DFT results

* Si2ON2 (space group Cmc2_1), B substitutional on N, in the growth that favours it most, with chemical potentials relative to the elements of -0.45 eV for B and -2.3 eV for N: r2SCAN with HSE06 band edges (remark: an unsure finite-size correction; not checked against measurements) formation energy with Fermi level at valence band top (charge +4) 1.55 eV, formation energy with Fermi level at valence band top (charge +3) 1.84 eV
* gas-phase dissociative ionization e⁻ + SiCl3(NEtMe) → SiCl2(NEtMe) + Cl⁺ + 2 e⁻: r2SCAN-D4//ωB97X-D3(BJ) (remark: not checked against measurements) thermochemical threshold energy at 0 K 17.61 eV
* the reaction Al(iPr-amd)(C2H5)2* → Al(C2H5)2* + iPr-amd* on Al/Co-terminated CoAl(110), iPr-amd: N,N'-diisopropylacetamidinate: r2SCAN+rVV10//rev-vdW-DF2 (remark: the same calculation in rev-vdW-DF2 missed its lab check; the slab's lower magnetic state isn't used) activation barrier from the adsorbed reactant 0.06 eV, energy of the transition state relative to the gas-phase reactant -1.61 eV
* interstitial F at the Σ5 (210)[001] symmetric tilt grain boundary in CsCl-type NiAl, 1.36 solute atoms per nm²: r²SCAN shortest F-Al distance 1.90 Å, Bader charge of the F solute -1.09 e, expansion normal to the boundary, relative to the clean one 0.11 Å